DFT results

compound, symmetry, case, theory, remark, result
the fcc Cu(001) / 15.6 O atoms per nm² / fcc Cu(001) junction, -, "listed from the bottom up, close-packed rows parallel", r2SCAN, an idealized interface; a lower structure may exist, average net charge of the interlayer's oxygen atoms from Bader partitioning -1.11 e; minimum O-Cu distance 1.82 Å
AsIn, "F-43m, #216", "sodium interstitial at an intrinsic-type stacking fault with (111) fault plane, charge state +1", HSE06 on r2SCAN geometries (VASP), not checked against measurements; uncertain by about 0.005 eV from the potential step across the fault, "minimum segregation energy over sites in the planar fault, for the side of the polar fault on which the defect has the lower energy, negative if bound to the fault -0.250 eV"
low-density a-InGaZnO4 model with ρ = 5.24 g·cm⁻³, -, "Zn atom (bonded to 4 O; 2.57 Å from the defect) at interstitial H (charge +1; as a hydroxyl; nearest metals Ga at 2.3 Å, Zn at 2.6 Å, Zn at 2.8 Å, Ga at 3.3 Å and In at 3.5 Å)", r2SCAN, such values missed their lab check; a learned potential made the glass, C_Q(⁶⁷Zn) 13.0 MHz; asymmetry parameter of the nuclear quadrupole interaction 0.64
amorphous oxide with a metal composition of In:Ga:Zn = 1:2:1, -, "O atom (bonded to 2 In and 1 Ga at 1.86 to 2.17 Å), melt-quench model no. 3, without defects", LAK on r2SCAN geometries, such values missed their lab check; a learned potential made the glass, NQCC C_Q for ¹⁷O 3.54 MHz
*CH3CCH3 + *O → *CH3CCH2 + *OH on W(110), -, -, rev-vdW-DF2, -, "dTS(C-H), breaking bond 1.49 Å; dTS(H-O), forming bond 1.28 Å; magnitude of the imaginary frequency at the transition state in the rigid-slab approximation 1424 cm^-1; q_ads(TS), net Bader charge -1.76 e; ZPE correction to the forward barrier -0.11 eV"
"polar orthorhombic (Pca21) ZrO2 with Ca on 3.12% of the cation sites, compensating vacancies on 1.56% of the O sites and uncompensated vacancies on 1.56% of the O sites", -, "stress-free, one quasi-random Zr31CaO62 cell, lowest unconstrained path found for polarization reversal in 32 formula units", r2SCAN, not checked against measurements; a path that begins at a vacancy wasn't tried, barrier height for polarization switching 30.6 meV per formula unit
gaseous WS2, -, name: tungsten disulfide, B2GP-PLYP-D3(BJ)//ωB97X-D3(BJ), not checked against measurements; a ground state's spin is unsure; spin-contaminated, IE_v 8.37 eV; adiabatic ionization energy 8.01 eV
isolated neutral He–Br atom pair, -, "most stable electronic state found, E = 0 for the dissociated atoms", scalar-relativistic MP2, not checked against measurements, interatomic potential energy U(r) at r = 0.3 Å 594.4 eV; interatomic potential energy U(r) at r = 0.35 Å 420.5 eV; interatomic potential energy U(r) at r = 0.4 Å 309.7 eV; interatomic potential energy U(r) at r = 0.45 Å 233.3 eV; interatomic potential energy U(r) at r = 0.5 Å 177.4 eV; interatomic potential energy U(r) at r = 0.6 Å 103.8 eV
a 4-atom Nb cluster on monolayer WSe2, -, unreacted with the surface, r2SCAN+rVV10, this method missed its lab check, energy of the heaped or upright form less the flat-lying form -0.18 eV
gaseous SiMe(NEt2), -, name: (diethylamido)(methyl)silicon, r2SCAN-D4//ωB97X-D3(BJ), not checked against measurements, IE_v 7.58 eV; adiabatic ionization energy 7.10 eV
diamond cubic Si, Fd-3m, "Cd on Si's site, charge 0, spin 1, about C3v symmetry, nucleus: Si with 3 Si at 2.31 to 2.34 Å and 1 Cd at 2.57 Å, with the most spin, mean of 3 alike", HSE06, the ground state is unsure; the isotropic part lacks core polarization, eigenvalue of A(²⁹Si) closest to zero -19.7 MHz; ²⁹Si hyperfine parameter A2 (principal values ordered by magnitude) -20.6 MHz; ²⁹Si principal hyperfine coupling constant of largest magnitude -73.1 MHz
cyclo[C(O)CCHCHCCHCHCH2]* on Rh(211), -, -, RPBE//rev-vdW-DF2, the same calculation in rev-vdW-DF2 missed its lab check, "formation energy taking H2O(g), CH4(g) and H2(g) as reference states 11.68 eV"